{"compound": "Ba2Pd7Hg3O14", "space_group": "C2/m", "system": "under uniaxial strain of +2.4% in the [001] direction", "method": "PET-OMAD-S (machine-learned potential)", "strain energy per atom [meV per atom]": 3.608, "longitudinal stress in uniaxial tension (+) or compression (−) [GPa]": 3.542}
{"compound": "YCu4Al8", "space_group": "I4/mmm", "system": "under uniaxial strain of +1.5% in the [110] direction", "method": "PET-OMAD-S (machine-learned potential)", "strain energy per atom [meV per atom]": 1.430, "longitudinal stress in uniaxial tension (+) or compression (−) [GPa]": 1.993}
{"compound": "cubic perovskite CsCaF3", "space_group": "Pm-3m", "system": "+3.38% shear strain between [110] and [001]", "method": "GGA-PBEsol", "strain energy per atom [meV per atom]": 1.535, "shear stress [GPa]": 0.794}
{"compound": "GaAlInB5N8", "space_group": "Pm", "system": "under biaxial strain of -0.75% in the (001) plane", "method": "PET-OMAD-S (machine-learned potential)", "strain energy per atom [meV per atom]": 1.018, "mean in-plane stress σ∥ (positive = tensile) [GPa]": -2.604}
{"compound": "Hf2ZrSe6", "space_group": "P-3m1", "system": "+1.6% biaxial strain in the (0001) plane, other dimensions held", "method": "SevenNet-0+D3(BJ) (machine-learned potential)", "strain energy per atom [meV per atom]": 4.778, "mean in-plane stress σ∥ (positive = tensile) [GPa]": 1.931}
{"compound": "ordered Sn0.25Ge0.375Si0.375", "space_group": "Cm", "system": "[001] axis strained by +1.6%, remaining dimensions unchanged", "method": "GGA-PBE", "strain energy per atom [meV per atom]": 2.147, "longitudinal stress in uniaxial tension (+) or compression (−) [GPa]": 1.744}
{"compound": "GaAl4As5", "space_group": "R3m", "system": "+2.4% uniaxial strain along [0001]", "method": "PET-OMat-S (machine-learned potential)", "strain energy per atom [meV per atom]": 5.212, "longitudinal stress in uniaxial tension (+) or compression (−) [GPa]": 2.918}
{"compound": "ordered W0.5Mo0.5Ru3", "space_group": "P-6m2", "system": "under biaxial strain of +3% in the (0001) plane", "method": "PET-OMat-S (machine-learned potential)", "strain energy per atom [meV per atom]": 37.95, "mean in-plane stress σ∥ (positive = tensile) [GPa]": 13.31}
{"compound": "ordered Mg0.5Hg0.5Se", "space_group": "P3m1", "system": "under uniaxial strain of -2.25% in the [1-100] direction", "method": "GGA-PBEsol", "strain energy per atom [meV per atom]": 1.707, "longitudinal stress in uniaxial tension (+) or compression (−) [GPa]": -0.850}
{"compound": "Sn2Ge3Se2Te3", "space_group": "Cm", "system": "-1.5% biaxial strain in the (001) plane", "method": "PET-OMAD-S (machine-learned potential)", "strain energy per atom [meV per atom]": 3.001, "mean in-plane stress σ∥ (positive = tensile) [GPa]": -1.159}
{"compound": "Hf3NbO8", "space_group": "Amm2", "system": "under biaxial strain of +2.25% in the (001) plane", "method": "GGA-PBE", "strain energy per atom [meV per atom]": 18.86, "mean in-plane stress σ∥ (positive = tensile) [GPa]": 11.61}
{"compound": "FePt2Ni", "space_group": "Cmmm", "system": "under biaxial strain of +2% in the (001) plane", "method": "CHGNet 0.3.0 (machine-learned potential)", "strain energy per atom [meV per atom]": 3.067, "mean in-plane stress σ∥ (positive = tensile) [GPa]": 1.969}